DFT results

- intermetallic YSc₃Mg₄ [#123]: r²SCAN interband ε2 (3 eV) 7.8, interband ε2 (5 eV) 7.0
- Nb2SiTe4 [P21/c]: r2SCAN+rVV10 band centre from the valence band top (filled shells, Te 5p) -3.31 eV
- KScCl4 [Pbcn]: r2SCAN+rVV10 shifted to the HSE06 gap refractive index at 589 nm (along a) 1.70, refractive index at 589 nm (along b) 1.71, refractive index at 589 nm (along c) 1.68
- erbium aluminum silicide (Er₂AlSi₂) [#71]: r²SCAN permittivity at 633 nm (ε1) 5.8, permittivity at 633 nm (ε2) 20
- Cs2(SeH)I [P21/m]: HSE calculated least direct gap 4.09 eV, calculated band gap with spin-orbit coupling 3.98 eV, calculated least direct gap with spin-orbit coupling 3.98 eV
- PtAu2F6 [P21/c]: r2SCAN+rVV10 electrons per atom (filled shells, Pt 5d) 7.4, band centre from the valence band top (filled shells, Pt 5d) -4.72 eV, electrons per atom (filled shells, Au 5d) 9.6, band centre from the valence band top (filled shells, Au 5d) -2.34 eV, electrons per atom (filled shells, F 2p) 5.5, band centre from the valence band top (filled shells, F 2p) -5.43 eV
- neodymium iridium germanide (NdIrGe) [#62]: r²SCAN field gradient Vzz (Ge) 5.99 ×10²¹ V/m², field gradient's asymmetry (Ge) 0.07, quadrupole coupling size (Ge) 28.4 MHz, highest NQR line (Ge) 4.73 MHz
- copper magnesium chromium selenide (CuMgCr₄Se₈) [#216]: r²SCAN mean Bader basin volume (Cu) 15.7 Å³, mean Bader basin volume (Mg) 6.6 Å³, mean Bader basin volume (Cr) 10.7 Å³, mean Bader basin volume (Se) 28.6 Å³
- CaPd2Bi2 [P21/m]: HSE calculated band gap 0.00 eV; vs experiment: CaPd2Bi2 (CaBe2Ge2 type, P4/nmm): band gap 0 eV (a metal, no gap)
- intermetallic Sr₂ZnIn₂ [#38]: r²SCAN absorption of a small sphere in water (400 to 700 nm) 28 μm²/μm³, absorption of a small sphere in water (700 to 1350 nm) 6.4 μm²/μm³
- intermetallic SnBi [#119]: r2SCAN+rVV10 interband ε2 (0.5 eV) 104, interband ε2 (0.75 eV) 67, interband ε2 (1 eV) 62, interband ε2 (1.25 eV) 38, interband ε2 (1.5 eV) 28, interband ε2 (2 eV) 13
- chromium vanadium oxide (Cr₂V₄O₁₃) [#14]: r2SCAN+U shifted to the HSE06 gap refractive index at 589 nm (at 40° from c) 2.17, refractive index at 589 nm (at 27° from a) 2.18, refractive index at 589 nm (along b) 2.21
- intermetallic Ba₃Au [#62]: r²SCAN magnetisation 0.026 T, spin polarisation at Fermi level 4 %
- rubidium thallium palladium oxide (Rb₂Tl₂PdO₆) [#12]: r²SCAN distance to the next valence band 0.04 eV
- cesium uranium osmium oxide (CsUOsO₆) [#74]: r²SCAN largest spin moment within a sphere 0.99 μB, mean spin splitting in the top 1 eV of filled states 0.036 eV, mean spin splitting in the bottom 1 eV of empty states 0.045 eV, best other order less best altermagnet 0.4 meV per magnetic atom
- CaZrIr2 [P4/mmm]: r²SCAN calculated band gap with spin-orbit coupling 0.00 eV